First-principles data

PBEsol predicts that the band of the antisymmetric Ru-C stretch of CH bonded to two C and Ru (mixed with the skeletal bend at CH bonded to two C and Ru; 2 modes per cell) at the reacting site after the step RuCp2 → Ru(C5H5)* + C5H5* on Rh(111) with no preadsorbed species (1.0 nm² cell) (remark: such values missed their lab check in r2SCAN+rVV10; the product may have lower forms) has an intensity-weighted centroid of the harmonic frequencies of 333 cm⁻¹.
HSE06 predicts that substitutional nitrogen (N_O) near the interface in an amorphous Al2O3-on-In3GaZn2O8 stack, both layers amorphous (0.1 Å into the amorphous In3GaZn2O8 from interface 1, at a site bonded to 1 Al + 1 Ga + 1 In) (remark: one site in one model; a metastable level; the glass itself may hold the carrier; includes a wider rearrangement of the stack; not converged with the cell's size; an unsure charge correction; its depth differs with its charge; this method missed its lab check) has a +4/-1 CTL referenced to the VBM of amorphous In3GaZn2O8 of 2.06 eV.
DD-RSH-CAM gives chromium at an interstitial site in ordered In0.5Al0.5P (P-4m2) (remark: a lower state may be missing; this method missed its lab check on levels) an emission bandwidth at room temperature for electron capture by a center of charge +2 of 0.25 eV.
LAK on r²SCAN geometries gives an H atom (of a hydroxyl; nearest O at 0.972 and 1.97 Å; its O has Ga at 2.05 Å (which has 6 O), Ga at 2.12 Å (5 O), In at 2.25 Å (5 O)) at an O vacancy holding two H (charge +2; as one H on metal and a hydroxyl; the missing O was bonded to 2 In and 2 Ga; nearest metals Ga at 1.9 Å, Ga at 2.4 Å, In at 2.5 Å, In at 3.0 Å and In at 3.4 Å) in amorphous In-Ga-Zn oxide (In:Ga:Zn = 2:3:1) (remark: such values missed their lab check, which had only other elements; a learned potential made the glass) a ²H C_Q of 0.269 MHz and a quadrupolar asymmetry of 0.04.
PBEsol on HSE06 geometries gives tantalum at an interstitial site in zinc-blende GaAs (F-43m) (charge +2, spin 3/2, about Td symmetry, nucleus: Ga with 4 As at 2.44 to 2.48 Å, 4.72 Å from the atom with the most spin, mean of 12 alike) an atomic spin population (Voronoi partitioning) of 0.011 electrons.
LAK ΔSCF on r²SCAN geometries gives an O atom (of a hydroxyl; neighbours Zn at 1.99 Å (which has 4 O), In at 2.15 Å (5 O), Zn at 2.32 Å (5 O); H at 0.987 Å; 0.99 Å from the defect) at interstitial H (charge +1; as a hydroxyl; nearest metals Zn at 2.3 Å, Zn at 2.4 Å, In at 2.7 Å, Zn at 2.9 Å and In at 2.9 Å) in indium zinc oxide (amorphous, 2 In per 1 Zn) (remark: a learned potential made the glass; without the cell's charged background, about 0.2 eV higher per unit of positive charge) a ΔBE(O 1s) relative to the O mean in the defect-free film of 1.92 eV.
r2SCAN gives an O atom (bonded to 3 Ga; 3.89 Å from the defect) at interstitial H (charge -1; as a hydroxyl; nearest metals Ga at 2.4 Å, Ga at 2.4 Å, Ga at 2.6 Å, Ga at 2.6 Å and Ga at 2.6 Å) in amorphous Ga2O3 (remark: not checked against measurements; a learned potential made the glass; metals trap two of the electrons; includes a lasting rearrangement of the glass; without the cell's charged background, about 0.2 eV higher per unit of positive charge; with the core hole its sign may differ) an initial-state O 1s core-level binding energy shift relative to the O average in the defect-free film of 0.49 eV and an initial-state O 1s core-level binding energy shift relative to the same atom in the defect-free structure of 0.02 eV.
optB88-vdW//rev-vdW-DF2 predicts that NH2 adsorbed on the (0001) surface of ruthenium precovered with 1.3 hfac per nm² (1.59 nm² cell, hfac: hexafluoroacetylacetonate) (remark: the same calculation in rev-vdW-DF2 missed its lab check on clean surfaces) has a formation energy ΔEf with respect to gaseous NH3 and H2 of -0.81 eV.
PBEsol + harmonic transition-state theory on rescaled r²SCAN geometries and vibrations gives Br migration by the interstitial mechanism in AuAl2 (Fm-3m) (under 1 bar each of HBr and H2, as if the solution stayed dilute and no compound formed) (remark: not checked against measurements; the lowest interstitial has a host atom off its site, which may take a high barrier to reach; in the undisturbed crystal it would dissolve less, bind to vacancies much more strongly and perhaps move faster; the barrier differs much at the rougher settings that chose the path; reaching this path from the most stable site may cost more) a log₁₀[Φ/(atoms m⁻¹ s⁻¹)] at 100 °C of -35.3, a log₁₀[Φ/(atoms m⁻¹ s⁻¹)] at 400 °C of -11.9 and a log₁₀[Φ/(atoms m⁻¹ s⁻¹)] at 800 °C of -0.9.
G0W0@ωB97X-D3(BJ)//ωB97X-D3(BJ) gives gaseous PtHMe(cod) (name: (1,5-cyclooctadiene)hydrido(methyl)platinum) (remark: not checked against measurements) a binding energy of the occupied level numbered 19 from the HOMO, degenerate sets counted once of 20.7 eV, a binding energy of the occupied level numbered 20 from the HOMO, degenerate sets counted once of 21.9 eV, a binding energy of the occupied level numbered 21 from the HOMO, degenerate sets counted once of 22.7 eV, a binding energy of the occupied level numbered 22 from the HOMO, degenerate sets counted once of 24.8 eV and a binding energy of the occupied level numbered 23 from the HOMO, degenerate sets counted once of 26.4 eV.
r²SCAN+rVV10 predicts that a single Bi adatom at a close-packed step of Ag(100) has a step attachment energy at the ascending step edge, relative to the terrace (negative if bound to the step) of -0.235 eV.
HISS gives copper at an interstitial site in α-Al2O3 (R-3c) (net spin 1 μB at charge 0 and 0 μB at charge -1, in a metastable form at charge 0) (remark: one charge is never the lowest (negative U); such values missed their lab check) a vertical photoionization energy for electron emission from charge state -1 of 4.56 eV and a photon energy of vertical emission on hole capture at charge -1, if radiative of 4.88 eV.